We ran r2SCAN-L on W₃Se₄Te₂ (space group P-3m1) (cell parameters taken from Zr₃Se₄Te₂) and found that its calculated band gap is 0.00 eV.

When FrFeF6 (space group R-3m) is calculated with PBEsol+SOC, the calculated band gap is 1.70 eV.

We ran DFT (r2SCAN) on BaRh₂As₂ (space group I4/mmm) (cell parameters taken from BaRh₂P₂) and found that its calculated band gap is 0.00 eV.

When CsRbGe₂F₆ (space group Pm) (cell parameters taken from CsKGe₂F₆) is calculated with PBE0-1/3+SOC, the calculated band gap is 6.19 eV.

We ran rMS-RPBEl on BaRh₂Cd (space group R-3m) and found that its calculated band gap is 0.00 eV.

We ran hybrid DFT (HSE06) on ScRhGe (space group P-62m) (cell parameters taken from ScCuGe) and found that its calculated band gap is 0.00 eV.

When AlTe (space group Fm-3m) is calculated with OFR2, the calculated band gap is 0.00 eV.

We ran DFT (r2SCAN) on Ag₂AlBSe₄ (space group I-4) and found that its calculated band gap is 1.80 eV.

We ran SG4 on CsKAu₂F₈ (space group Imm2) and found that its calculated band gap is 2.49 eV.

We ran hybrid DFT (HSE06) on Hf₂ZrIn (space group P4/mmm) and found that its calculated band gap is 0.00 eV.

When Fr₂MoCuI₆ (space group Fm-3m) is calculated with PBEsol+SOC (remark: not the ground state), the calculated band gap is 0.00 eV.

We ran hybrid DFT (HSE06) on LiLu2NbO6 (space group R3) and found that its calculated band gap is 5.65 eV.

We ran HSE12s on Sc2Pd2CuAu (space group Amm2) (on the lattice of Sc2Pd2AgAu) and found that its calculated band gap is 0.00 eV.

When NbVN₂ (space group Imm2) is calculated with HSE12s, the calculated band gap is 0.00 eV.

When S (space group C2221) (+1.5% biaxial strain in the (001) plane, other dimensions held) is calculated with HSE06+D3, the calculated band gap is 2.95 eV. Experimentally, unstrained S (Fddd) has a band gap of 2.65 eV (direct).

We ran HSE12s on Pb2GeSiS8 (space group C2/m) and found that its calculated band gap is 0.25 eV.

When NiPtBr₆ (space group R-3) is calculated with TASK (remark: not the ground state), the calculated band gap is 0.63 eV.

We ran WC on zinc-blende ZnSe (space group F-43m) (+1% biaxial strain in the (110) plane) and found that its calculated band gap is 1.02 eV. As measured, unstrained ZnSe (F-43m) has a band gap of 2.58 eV (298 K, direct).

We ran DFT (r2SCAN) on CuIn4Sb4S (space group R3m) (on the lattice of CdIn4Sb4S) and found that its calculated band gap is 0.00 eV.

When Ti3RuPd4 (space group P4/mmm) is calculated with OFR2, the calculated band gap is 0.00 eV.

When YAlO₃ (space group P6₃cm) is calculated with hybrid DFT (HSE06), the calculated band gap is 5.69 eV.

When In₅PBi₂Sb₂ (space group R3m) is calculated with hybrid DFT (HSE06), the calculated band gap is 0.00 eV.

We ran DFT (r2SCAN) on CsAlSbH (space group R3m) and found that its calculated band gap is 2.08 eV.

We ran PBEsol+DMFT on MoVSe₂Te₂ (space group P3m1) and found that its calculated band gap is 0.00 eV.

We ran HSEsol on TiSiC₂ (space group Pmn2₁) and found that its calculated band gap is 1.72 eV.

When HfThCl₈ (space group I-4m2) ((110) biaxial strain, ε∥ = +1.5%, ε⊥ = 0) is calculated with optB86b-vdW, the calculated band gap is 3.29 eV.

When OsTlOCl₄ (space group C2/m) (+1% isotropic strain within the (100) plane) is calculated with hybrid DFT (HSE06), the calculated band gap is 0.00 eV.

We ran hybrid DFT (HSE06) on Mg4NiRh (space group Cmmm) (-3% biaxial strain in the (010) plane, other dimensions held) and found that its calculated band gap is 0.00 eV.

When LiZn₂GaS₄ (space group I-42m) (at a pressure of 10 GPa) is calculated with SOGGA, the calculated band gap is 3.00 eV.

We ran WC on β-BeO (+2% axial strain in the [110] direction) and found that its calculated band gap is 7.12 eV. Experimentally, unstrained BeO (wurtzite, P63mc) has a band gap of 10.5 eV (approximate value).

We ran hybrid DFT (HSE06) on PbTe (space group P63/mmc) and found that its calculated band gap is 0.41 eV. Measurements on PbTe (phase not stated) find a band gap of 0.31 eV (298 K, direct, at L point).

We ran DD-r2SCANH on ilmenite CdSnO3 (space group R-3) and found that its calculated band gap is 3.75 eV. Experiment gives it a band gap of 3.07 eV (ilmenite).